{"formula": "aluminum (Al)", "sg": "Fm-3m, no. 225", "case": "cleavage along a (111) plane doped with W at Al sites, W areal density 3.63 nm⁻², i.e. 1 per 4 in-plane primitive cells, uncharged cell, interlayer spacing 2.30 Å at the cut", "xc": "r2SCAN+rVV10 on r2SCAN geometries", "remark": "the same calculation in r2SCAN missed its lab check", "change in the relaxed work of separation per W atom (its segregation energy from the crystal to the new surface, negative if it embrittles) [eV]": 0.61, "relative change in the relaxed work of separation (from the pure crystal's) [%]": 16.0}